At the r2SCAN level, SrGa₄O₇ in C2/c (+0.75% [010] uniaxial strain) shows a total (electronic + ionic) dielectric constant of 9.6.
According to CHGNet 0.3.0 (machine-learned potential), HfTa₂WO₁₀ in P4mm has a cell volume per atom of 14.8 Å3/atom.